Simulation summary

HSE06 ΔSCF on r²SCAN+rVV10 geometries predicts that a C atom (in C12H30HfN3; bonded to 3 H and C; one of 6 alike) of the adsorbed product of the step O-H* + Hf(NEt2)4 → O-Hf(NEt2)3* + HNEt2 on α-cristobalite SiO₂ (101) with silanol number α_OH = 4.9 nm⁻² (single silanols) (surface concentration Γ = 0.61 nm⁻²) (remark: not checked against measurements; the product may have lower forms) has a core-level C 1s binding-energy shift (relative to C bonded to 3 H and C in gaseous Hf(NEt2)4) of -0.18 eV.
PBEsol ΔSCF on r²SCAN+rVV10 geometries predicts that a C atom (bonded to 2 H, C and Zn) of intact adsorbed ZnEt2 on a-HfO₂ (6.7 F/nm²) (surface concentration Γ = 0.84 nm⁻²) (remark: not checked against measurements; one small patch, and a learned potential made the glass; the surface is metastable, as it has a lower form; a bond of the surface opens) has a core-level C 1s binding-energy shift (relative to C bonded to 2 H, C and Zn in gaseous ZnEt2) of -0.30 eV.